DFT results

tantalum arsenide (103) [I4₁md]/Bi₂In₄S₉ (100) [P2₁/m] interface / r2SCAN+rVV10 (remark: this method failed a lab check: work of separation) / work of separation 0.46 J/m²
magnesium stannide (111) [Fm-3m]/yttrium fluorosulfide (0001) [P6₃/mmc] junction / r2SCAN+rVV10 with HSE06 band edges / valence offset (film less substrate) 3.41 eV / conduction offset (film less substrate) -0.08 eV
lanthanum scandate/La₀.₅Bi₀.₅Sc₀.₂₅In₀.₇₅O₃ heterojunction (substrate: La₀.₅Bi₀.₅Sc₀.₂₅In₀.₇₅O₃(001)) / a dielectric-dependent hybrid + SOC / hole barrier from the first layer into the second -0.711 eV / computed first layer's gap 6.122 eV / computed second layer's gap 3.959 eV
SmSI (0001) [R-3m]/ruthenium diphosphide (010) [Pnnm] junction / r2SCAN+rVV10 with HSE06 band edges (remark: 4f levels left out) / valence offset (film less substrate) -0.49 eV / conduction offset (film less substrate) 1.64 eV
F-43m ErAuSn(110) on P-4m2 InGaAs2(112) [zincblende (110)] / r2SCAN+rVV10 / work of separation 1.47 J/m² / shortest distance across 2.59 Å / interface dipole -0.43 eV
trinickel silicide/hafnium oxide / DFT (r2SCAN) (remark: a learned potential made the glass) / work function of the parted electrode 4.431 eV / unrelaxed work of separation 1.708 J/m²
V₃Ge (111) [Pm-3n]/molybdenum diselenide (0001) [P6₃/mmc] interface / r2SCAN+rVV10 / shortest distance across 2.44 Å / interface dipole -0.71 eV
hafnium nitride/gallium arsenide (110) Schottky contact / DFT (r2SCAN) / interface energy 1.24 J/m²
silver aluminum telluride (103) [I-42d]/molybdenum disulfide (0001) [R3m] junction / r2SCAN+rVV10 with HSE06 band edges / valence offset (film less substrate) 0.31 eV / conduction offset (film less substrate) 0.86 eV
ErPt₃/Ga₂AsP (110) Schottky contact / r2SCAN with HSE06 band edges (remark: this method failed its lab check; 4f levels left out) / electron barrier 1.35 eV / hole barrier 0.46 eV
niobium phosphide (103) [I4₁md]/indium disilicate (110) [C2/m] interface / r2SCAN+rVV10 (remark: this method failed a lab check: work of separation) / work of separation 1.42 J/m²
Hf₂N₂S (0001) [P-3m1]/molybdenum disulfide (0001) [R3m] junction / r2SCAN+rVV10 with HSE06 band edges / valence offset (film less substrate) -0.21 eV / conduction offset (film less substrate) 0.13 eV
Fm-3m NbN(100) on I-4 ZnIn2Te4(100) / r2SCAN+rVV10 with HSE06 band edges (remark: this method failed a lab check: a barrier's change between two metals on one substrate) / electron barrier 1.09 eV / hole barrier 0.36 eV
tungsten disilicide (101) [I4/mmm]/aluminum tetraoxycarbide (010) [Cmc2₁] interface / r2SCAN+rVV10 (remark: this method failed a lab check: work of separation) / work of separation 1.15 J/m²
LaRh (111) [Cmcm]/RuGa₂ (111) [Fddd] interface / r2SCAN+rVV10 / shortest distance across 2.42 Å / interface dipole -1.84 eV
RuAl(110) on ThO2(111) (fluorite structure) / r2SCAN+rVV10 / spacing 1.66 Å